DFT results

PBE0-D3(BJ)//ωB97X-D3(BJ) run on the gas-phase dissociative electron attachment e⁻ + MoMeF3 → MoF3⁻ + CH3 (remark: not checked against measurements; a ground state's spin is unsure) finished: thermochemical threshold energy at 0 K = 1.06 eV
r²SCAN-D4//ωB97X-D3(BJ) run on the gas-phase dissociative ionization e⁻ + GeH3(NCO) → GeH2(NCO) + H⁺ + 2 e⁻ (remark: not checked against measurements) finished: thermochemical threshold energy at 0 K = 16.99 eV
CCSD(T)//ωB97X-D3(BJ) run on gas-phase dissociative ionization e⁻ + SiH3(SiMe3) → SiH2(SiMe3) + H⁺ + 2 e⁻ (remark: not checked against measurements) finished: thermochemical threshold energy at 0 K = 17.34 eV
ωB97M-V//ωB97X-D3(BJ) run on e + SiHFClI → I + SiHFCl+ + 2e (dissociative ionization, gas phase) (remark: not checked against measurements) finished: thermochemical threshold energy at 0 K = 11.15 eV
PBE0-D3(BJ)//ωB97X-D3(BJ) run on the gas-phase dissociative electron attachment e⁻ + Mn(MeCp)(CO) → Mn(CO) + MeCp⁻ (remark: not checked against measurements; a ligand is only loosely held, with no true bond) finished: thermochemical threshold energy at 0 K = 1.72 eV
CCSD(T)//ωB97X-D3(BJ) run on the gas-phase dissociative ionization e⁻ + SiH3(OiPr) → SiH2(OiPr) + H⁺ + 2 e⁻ (remark: not checked against measurements) finished: thermochemical threshold energy at 0 K = 17.53 eV
r²SCAN-D4//ωB97X-D3(BJ) run on gas-phase dissociative electron attachment e⁻ + ZnMe → Zn + CH3⁻ (remark: not checked against measurements) finished: thermochemical threshold energy at 0 K = 0.83 eV
PBE0-D3(BJ)//ωB97X-D3(BJ) run on gas-phase ion-pair formation e⁻ + SnCl2(NEt2) → SnCl(NEt2)⁺ + Cl⁻ + e⁻ (remark: not checked against measurements) finished: thermochemical threshold energy at 0 K = 6.31 eV
ωB97M-V//ωB97X-D3(BJ) run on gas-phase dissociative electron attachment e⁻ + Mo(CO)3(CNMe) → Mo(CO)3 + CNMe⁻ (as loosely held pieces), CNMe: methyl isocyanide (remark: not checked against measurements) finished: thermochemical threshold energy at 0 K = 1.89 eV
ωB97M-V//ωB97X-D3(BJ) run on gas-phase ion-pair formation e⁻ + i-C4H10 → iBu⁺ (rearranged) + H⁻ + e⁻, parent molecule: isobutane (remark: not checked against measurements) finished: thermochemical threshold energy at 0 K = 9.90 eV
B2GP-PLYP-D3(BJ)//ωB97X-D3(BJ) run on gas-phase ion-pair formation e⁻ + Zn(OiPr) → Zn⁺ + OiPr⁻ + e⁻ (remark: not checked against measurements) finished: thermochemical threshold energy at 0 K = 8.84 eV
PBE0-D3(BJ)//ωB97X-D3(BJ) run on e + MnO₂ → O + MnO+ + 2e (dissociative ionization, gas phase) (remark: not checked against measurements) finished: thermochemical threshold energy at 0 K = 12.48 eV
PBE0-D3(BJ)//ωB97X-D3(BJ) run on reaction SnCl₄(PH₃)(g) + e⁻ → SnCl₄⁺(g) + PH₃(g) + 2e⁻ (remark: not checked against measurements) finished: thermochemical threshold energy at 0 K = 11.23 eV
B2GP-PLYP-D3(BJ)//ωB97X-D3(BJ) run on gas-phase reaction e + GeF₂Br → GeFBr + F⁺ + 2e (remark: not checked against measurements) finished: thermochemical threshold energy at 0 K = 20.48 eV
CCSD(T)//ωB97X-D3(BJ) run on the gas-phase ion-pair formation e⁻ + PtOBr2 → PtOBr⁺ + Br⁻ + e⁻ (remark: not checked against measurements; a ground state's spin is unsure) finished: thermochemical threshold energy at 0 K = 8.58 eV
CCSD(T)//ωB97X-D3(BJ) run on gas-phase DEA channel SiH(NSi₂H₆) + e⁻ → SiH + NSi₂H₆⁻ (remark: not checked against measurements) finished: thermochemical threshold energy at 0 K = 1.65 eV
ωB97M-V//ωB97X-D3(BJ) run on gas-phase ion-pair formation e⁻ + TiMeF → TiF⁺ + CH3⁻ + e⁻ (remark: not checked against measurements) finished: thermochemical threshold energy at 0 K = 9.53 eV
ωB97M-V//ωB97X-D3(BJ) run on electron-impact ion-pair formation from gas-phase SbBr₂(NH₂) giving SbBr(NH₂)⁺ and Br⁻ (remark: not checked against measurements) finished: thermochemical threshold energy at 0 K = 6.83 eV
r²SCAN-D4//ωB97X-D3(BJ) run on gas-phase ion-pair formation e⁻ + Sn(tBu)(NMe2)2 → Sn(NMe2)2⁻ + tBu⁺ + e⁻ (remark: not checked against measurements) finished: thermochemical threshold energy at 0 K = 6.70 eV
r²SCAN-D4//ωB97X-D3(BJ) run on e + GaCl₃(OH₂) → Cl + GaCl₂(OH₂)+ + 2e (dissociative ionization, gas phase) (remark: not checked against measurements) finished: thermochemical threshold energy at 0 K = 11.36 eV
r²SCAN-D4//ωB97X-D3(BJ) run on gas-phase dissociative ionization e⁻ + ZnCl(iPr-amd) → ZnCl + iPr-amd⁺ (rearranged) + 2 e⁻, iPr-amd: N,N'-diisopropylacetamidinato (remark: not checked against measurements) finished: thermochemical threshold energy at 0 K = 9.31 eV
r²SCAN-D4//ωB97X-D3(BJ) run on gas-phase dissociative electron attachment e⁻ + RhCp(thf) → Rh(thf) + Cp⁻, thf: tetrahydrofuran (remark: not checked against measurements; a ground state's spin is unsure) finished: thermochemical threshold energy at 0 K = 1.93 eV
ωB97M-V//ωB97X-D3(BJ) run on gas-phase reaction e + AlClI → AlCl + I⁺ + 2e (remark: not checked against measurements) finished: thermochemical threshold energy at 0 K = 11.66 eV
r²SCAN-D4//ωB97X-D3(BJ) run on the gas-phase dissociative ionization e⁻ + TiBr4 → TiBr3 + Br⁺ + 2 e⁻ (remark: not checked against measurements) finished: thermochemical threshold energy at 0 K = 15.33 eV
r²SCAN-D4//ωB97X-D3(BJ) run on dissociative electron attachment to gas-phase InH(NH₃) producing InH⁻ and NH₃ (remark: not checked against measurements) finished: thermochemical threshold energy at 0 K = -0.04 eV
PBE0-D3(BJ)//ωB97X-D3(BJ) run on e + MoBr(CO) → Br + Mo(CO)+ + 2e (dissociative ionization, gas phase) (remark: not checked against measurements) finished: thermochemical threshold energy at 0 K = 10.64 eV
ωB97M-V//ωB97X-D3(BJ) run on dissociative attachment process e + CrOBr₂ → O + CrBr₂⁻ in the gas phase (remark: not checked against measurements; unsure, as CCSD(T) disagrees) finished: thermochemical threshold energy at 0 K = 1.58 eV
PBE0-D3(BJ)//ωB97X-D3(BJ) run on the gas-phase dissociative electron attachment e⁻ + CrO2Me2 → CrO2Me + CH3⁻ (remark: not checked against measurements; the double hybrid and the other functionals disagree) finished: thermochemical threshold energy at 0 K = 2.30 eV
r²SCAN-D4//ωB97X-D3(BJ) run on gas-phase ion-pair formation e⁻ + Mo(cod) → Mo⁻ + cod⁺ + e⁻, cod: 1,5-cyclooctadiene (remark: not checked against measurements) finished: thermochemical threshold energy at 0 K = 9.71 eV
r²SCAN-D4//ωB97X-D3(BJ) run on the gas-phase dissociative ionization e⁻ + BHCl2 → BHCl + Cl⁺ + 2 e⁻ (remark: not checked against measurements) finished: thermochemical threshold energy at 0 K = 18.13 eV
PBE0-D3(BJ)//ωB97X-D3(BJ) run on dissociative electron attachment to gas-phase FeI(CO)₂ producing FeI(CO)⁻ and CO (remark: not checked against measurements) finished: thermochemical threshold energy at 0 K = -0.56 eV
PBE0-D3(BJ)//ωB97X-D3(BJ) run on the gas-phase dissociative ionization e⁻ + WOCl4(NCMe) → WCl4(NCMe)⁺ + O + 2 e⁻, NCMe: acetonitrile (remark: not checked against measurements) finished: thermochemical threshold energy at 0 K = 12.88 eV